Computed values

## gaseous Mn(OH)(hfac), name: (hexafluoroacetylacetonato)(hydroxo)manganese
ωB97M-V//ωB97X-D3(BJ) results
remark: spin-contaminated
change in the anion's energy on relaxing from the neutral's geometry: -0.46 eV